Simulation summary

* α-cristobalite SiO2(101) with 4.9 single silanols per nm², O atom (in a molecule with no bond to the surface; bonded to H and O; accepting an H bond from O, donating an H bond to O) of intact adsorbed H2O2, coverage 0.61 per nm²: r²SCAN+rVV10 interatomic distance between bonded O and H atoms 0.99 Å, d_O-O 1.45 Å, H···A distance as acceptor A in O–H···A 1.80 Å, H-to-acceptor separation in the H bond donated to oxygen 1.66 Å, perpendicular height above the outermost heavy atom of the adsorbate-free substrate 1.5 Å
* single interstitial Bi atom in a-Ta₃₆Si₁₄N₅₀, optimized from starting points in the largest free-volume pockets, avg. over sites: DFT-r2SCAN (remark: this method missed its lab check; a learned potential made the glass; some hops end in hardly any well; the glass settled further at some sites; other atoms move most in some hops; single hops understate the barrier to diffusion) activation energy of the lowest-barrier elementary jump 2.30 eV, saddle-point energy of the lowest-barrier hop relative to bulk Bi 4.73 eV
* a-Ga₂O₃, O atom (bonded to 3 Ga; 3.20 Å from the defect) at an O vacancy holding one H (charge +1; as H on metal; the missing O was bonded to 3 Ga; nearest metals Ga at 1.7 Å, Ga at 2.5 Å, Ga at 2.6 Å, Ga at 3.6 Å and Ga at 3.6 Å): LAK on r²SCAN geometries (remark: such values missed their lab check; a learned potential made the glass; includes a lasting rearrangement of the glass) nuclear quadrupole coupling constant C_Q of ¹⁷O 5.62 MHz
* sapphire (Al₂O₃), substitutional hydrogen impurity at the oxygen site (H_O), N_defect = 1e20 cm^-3, charge state +1, free-carrier scattering omitted: r²SCAN + T-matrix and Boltzmann transport (remark: this method missed its lab check on dopants that give free carriers; the defect's scattering is probably a little low) mode-averaged phonon-defect scattering rate at ν = 2 THz 0.29 ns⁻¹, mode-averaged phonon-defect scattering rate at ν = 3 THz 1.5 ns⁻¹, mode-averaged phonon-defect scattering rate at ν = 4 THz 5.2 ns⁻¹, mode-averaged phonon-defect scattering rate at ν = 6 THz 31 ns⁻¹, mode-averaged phonon-defect scattering rate at ν = 8 THz 63 ns⁻¹, mode-averaged phonon-defect scattering rate at ν = 12 THz 92 ns⁻¹
* F atom loss from gaseous HfF₂(OH)₂ to form HfF(OH)₂: CCSD(T)//ωB97X-D3(BJ) (remark: not checked against measurements) BDE at 0 K 6.95 eV
* RuAl(110) + 12.0 Br/nm² (adsorbed on the bare surface), 1.00 nm² slab cell: r²SCAN+rVV10 (remark: a rebuilt layer, which a real surface needn't reach; r2SCAN+rVV10's magnetism here may be an artefact) mean Bader charge (added Br bonded to 1 Al and 2 Ru) -0.52 e, mean Br-Ru bond length (added Br bonded to 1 Al and 2 Ru) 2.603 Å, mean Br-Al bond length (added Br bonded to 1 Al and 2 Ru) 2.468 Å
* gas-phase dissociative ionization e⁻ + AlCl2(NMe2) → AlCl(NMe2) + Cl⁺ + 2 e⁻: ωB97M-V//ωB97X-D3(BJ) (remark: not checked against measurements) thermochemical reaction threshold ΔE(0 K) 18.19 eV
* bare Pt(111), MoCl5 adsorbed on a full inhibitor layer of trimethoxy(propyl)silane (bound by Si(nPr)(OMe)3 → SiC6H15O3* + ½ H2; 1.8 per nm²), 1.67 nm² cell: r²SCAN+rVV10 (remark: not checked against measurements; it binds more strongly between the inhibitors; the adsorbed precursor is ionized, so this holds only at about one per cell) energy change on adsorption of the intact molecule (negative if bound) -1.53 eV
* C substituting for Si at the Σ3 (112)[1-10] symmetric tilt grain boundary in fluorite CoSi2, GB solute coverage = 2.89 atoms nm⁻²: DFT-r2SCAN (remark: the solute changed the boundary's structure) minimum C-Co distance 1.81 Å, minimum C-Si distance 2.19 Å, Bader partial charge on the C solute -1.01 e, grain boundary expansion relative to the clean boundary, measured along the boundary normal -0.11 Å
* adsorbed N atom on the Si-terminated TiSi(210) surface (b < c < a): rev-vdW-DF2 nearest surface Si distance from adsorbate N 1.77 Å, nearest surface Ti distance from adsorbate N 1.91 Å
* 2-atom Ir nucleus on a W(110) substrate, lowest total energy among the structures sampled, no cluster-surface reaction: RPBE (remark: the same calculation in r2SCAN+rVV10 missed its lab check) island binding energy per atom with respect to well-separated adatoms (> 0 if bound) -0.03 eV, binding energy of one atom to the rest of the adsorbed cluster, relative to an isolated adatom (positive if bound) -0.06 eV, formation energy per atom with respect to bulk metal -0.44 eV, cohesive energy per atom of the adsorbed cluster, including its bonding to the surface, vs. free atoms (positive = bound) 6.97 eV
* the gas-phase dissociative ionization e⁻ + C2H3 → CH2 + CH⁺ + 2 e⁻, parent molecule: vinyl radical: r²SCAN-D4//ωB97X-D3(BJ) (remark: not checked against measurements) thermochemical reaction threshold ΔE(0 K) 18.06 eV